Calculated properties

Within r2SCAN+rVV10, EtOH adsorbed on bare tetragonal SrTiO3(001), TiO2-ended (molecular adsorbate, areal density 0.83 nm⁻²) (remark: the real surface's reconstruction is left out) is found to have a shortest bond from adsorbate O to surface Ti of 2.15 Å, a shortest hydrogen bond (O-H···O, from the adsorbate's H to the acceptor) of 1.90 Å, a largest change in C-O bond length on adsorption of 0.021 Å and a largest change in O-H bond length on adsorption of 0.021 Å.